With DFT-PBEsol, we obtain for NbCrGe (P-62m) a bulk modulus K of 215 GPa. Calculations on orthorhombic Sr2Si (Pnma) with DFT (r2SCAN) yield a bulk modulus K of 31 GPa. Calculations on silver aluminum oxide (AgAlO2) (P6_3/mmc) with DFT (r2SCAN) yield a bulk modulus K of 175 GPa. Calculations on GdAgTe2 (P-42_1m) with hybrid DFT (HSE06) yield a volume of 31 Å3/atom. Calculations on ilmenite-type zinc metasilicate with DFT (r2SCAN) yield a G-modulus of 77 GPa and a Young modulus of 206 GPa. With r2SCAN+rVV10, we obtain for Cu2HgGeSe2S2 (C2) a G-modulus of 26 GPa and a Young modulus of 69 GPa. Calculations on ZnInAsTe (R3m) with r2SCAN+rVV10 yield a density of 5.64 g cm⁻³, a formation energy ΔEcp relative to the most competing phases of 10 meV/atom and a cohesion energy of 2.91 eV per atom. With AFQMC on cohesion (with the RPA's size correction), we obtain for cubic strontium fluoride (Fm-3m) an atomisation energy per atom calculated with AFQMC of 5.37 eV per atom and a relative correlation contribution to the cohesive energy of 24 %. Experimentally, it has a cohesive energy of 5.28 eV per atom (heats of formation). With HSE06 with spin-orbit coupling, we obtain for NaAlTe2 (I4/mcm) a difference between the direct and fundamental band gaps (HSE06+SOC) of 0.11 eV and an Eg(HSE06) − Eg(HSE06+SOC) of 0.11 eV. Calculations on Li4SrP2(0001) (R-3m) with DFT (r2SCAN) yield a surface energy γ of 0.5 J m-2. With DFT (r2SCAN), we obtain for Cu2ZnCl4 (I-42m) a volume of 22 Å3/atom. Calculations on CsLi2(OH)3 (P2_1/m) with hybrid DFT (HSE06) yield a computed energy band gap of 6.2 eV. Calculations on TbFe4Al8 (I4/mmm) with r2SCAN+DMFT at 600 K with a fixed double counting, paramagnetic (remark: 4f levels left out; 4f moments left out) yield an Eg (DMFT, paramagnetic) of 0.0 eV, an equal-time local moment from DMFT of 1.883 μ_B and a DMFT local moment m_loc on long timescales of 0.93 μ_B. With r2SCAN+rVV10, we obtain for RbSc2F7 (Cmmm) a magnetization M of 0.0 μB/atom. Calculations on NaCu2O2 (Pnma) with DFT (r2SCAN) yield a magnetization M of 0.0 μB/atom. Calculations on La3Th3Si4(001) (Amm2) with DFT (r2SCAN) yield a surface energy γ of 1.1 J m-2. With DFT (r2SCAN), we obtain for CaPtSi3 (I4mm) a bulk modulus K of 112 GPa. Calculations on LiYO2 (P4/nmm) with DFT (r2SCAN) yield a G-modulus of 35 GPa and a Young modulus of 96 GPa. With r2SCAN+rVV10, we obtain for Er4RhTe3 (P2/c) (remark: 4f moments left out) a magnetization M of 0.0 μB/atom. Calculations on BiNi4O8 (R-3m) with DFT (r2SCAN) yield a volume of 12 Å3/atom. With DFT (r2SCAN), we obtain for Re2Be (I4/mcm) a magnetization M of 0.0 μB/atom. Calculations on ordered Mn5Ge1.5Si1.5 (P-62m) with DFT (r2SCAN) yield a bulk modulus K of 130 GPa. Calculations on SrAlSiN3 (P2_1) with r2SCAN+rVV10 yield a bulk modulus K of 174 GPa. With PBEsol+DMFT at 600 K, we obtain for 4H-strontium manganite a magnetic-ion contribution to the states at the poorer edge of that gap of 63 %.